First-principles data

We ran PBEsol on HSE06 geometries on an yttrium–yttrium defect pair (Y_Zr–Y_Hf) in HZO (Pc, No. 7) (polar orthorhombic phase, Hf and Zr in alternate (001) planes, charge -1, spin 1/2, about C1 symmetry, nucleus: Zr with 7 O at 1.98 to 2.26 Å, 3.09 Å from the atom with the most spin) (remark: this charge is never the stable one; the isotropic part lacks core polarization) and found that its axial hyperfine parameter b of ⁹¹Zr (defined by A∥ = a + 2b) is -0.43 MHz. When a nitrogen–nitrogen defect pair (N_O–N_O) in baddeleyite (zirconia) (charge +1, spin 1/2, on the O site with 3 Zr at a mean 2.09 Å and the O site with 3 Zr at a mean 2.09 Å, about C1 symmetry, nucleus: Zr with 6 O at 2.04 to 2.30 Å and 1 N at 2.22 Å, 3.07 Å from the atom with the most spin) is calculated with HSE06 hybrid DFT (remark: the isotropic part lacks core polarization), the axial hyperfine parameter b of ⁹¹Zr (defined by A∥ = a + 2b) is -7.28 MHz. We ran HSE06 hybrid DFT on F on O's site next to a vacancy of Zr in ZrSiO4 (I41/amd) (charge 0, spin 1/2, about C1 symmetry, nucleus: Zr with 8 O at 2.13 to 2.28 Å, 4.16 Å from the atom with the most spin) (remark: this charge is never the stable one; the isotropic part lacks core polarization) and found that its axial hyperfine parameter b of ⁹¹Zr (defined by A∥ = a + 2b) is -0.14 MHz. We ran PBEsol on HSE06 geometries on a vacancy–zirconium defect pair (V_N–Zr_Al) in aluminum nitride (charge 0, spin 1, about Cs symmetry, nucleus: Zr with 4 N at 2.10 to 2.86 Å, part of the defect and with the most spin) (remark: hardly checked against measurements for such a metal; the orbital term is left out, and may be large; the isotropic part lacks core polarization) and found that its axial hyperfine parameter b of ⁹¹Zr (defined by A∥ = a + 2b) is -6.55 MHz. We ran PBEsol on HSE06 geometries on a zirconium–zirconium defect pair (Zr_Si–Zr_Si) in α-quartz silica (P3221, No. 154) (charge +1, spin 1/2, about C1 symmetry, nucleus: Zr with 6 O at 1.90 to 2.83 Å, part of the defect, 2.17 Å from the atom with the most spin) (remark: the isotropic part lacks core polarization) and found that its axial hyperfine parameter b of ⁹¹Zr (defined by A∥ = a + 2b) is -0.19 MHz.